Computed values

crystal, symmetry, case, theory, remark, result
bismuth oxyselenide (Bi2O2Se), I4/mmm, oxygen-site vacancy (V_O), r²SCAN with HSE06 band edges, further charges may be stable, (2+/+) level relative to the valence band maximum 1.09 eV; (2+/+) level's depth below the conduction band minimum 0.00 eV; (+/0) level relative to the valence band maximum 1.09 eV; donor ionization energy (+/0) 0.00 eV
gallium nitride (GaN), -, oxygen–nitrogen complex (O_N–N_i), HSE06, O_N–N_i(-2) has rearranged away from the named sites, (0/2-) level relative to the valence band maximum 2.81 eV; (0/2-) level's depth below the conduction band minimum 0.38 eV